Task: estimate the r2SCAN result for monoclinic aluminium vanadate [C2/m] (remark: without LO-TO splitting).
Answer: highest zone-center phonon frequency 1008 cm⁻¹

Q: What does HSE06 give for BaZn2GeAl [I4mm] (remark: without LO-TO splitting)?
A: The highest zone-center phonon frequency is 282 cm⁻¹.

Task: estimate the PBEsol result for hexagonal niobium monoselenide [P-6m2] (remark: without LO-TO splitting).
Answer: highest zone-center phonon frequency 273 cm⁻¹

Q: What does HSE06 give for orthorhombic ZrSi2C3 [Imm2] (+1.5% uniaxial strain along [010]) (remark: without LO-TO splitting)?
A: The highest zone-center phonon frequency is 812 cm⁻¹.

Q: What does MACE-MPA-0 (machine-learned potential) give for L21 MnPd2In (+0.75% biaxial strain in the (001) plane) (remark: without LO-TO splitting)?
A: The highest zone-center phonon frequency is 159 cm⁻¹.

Task: estimate the PBEsol result for monoclinic PbSiGe2 [C2/m] (remark: without LO-TO splitting).
Answer: highest zone-center phonon frequency 367 cm⁻¹

Task: estimate the PET-OMat-S (machine-learned potential) result for rhombohedral LaPt2Al [R-3m] (remark: without LO-TO splitting).
Answer: highest zone-center phonon frequency 305 cm⁻¹

Q: What does MACE-MPA-0 (machine-learned potential) give for rhombohedral Cs2MgC2O6 [R-3m] (remark: without LO-TO splitting)?
A: The highest zone-center phonon frequency is 1357 cm⁻¹.